Simulation summary

## 4H-SiC, Sr dopant on a Si site, 4H, Si(k) site, q = -2
HSE06 results
remark: from a small supercell, whose images affect the defect strongly
strontium–carbon distance for the 3 closest carbon neighbors: 2.29 Å
Sr–C stretching force constant for the 3 nearest C neighbors: 11.4 eV/Å²
Sr–C distance (4th nearest C atom): 2.32 Å
bond-stretching force constant k between Sr and its 4th closest C atom: 10.2 eV/Å²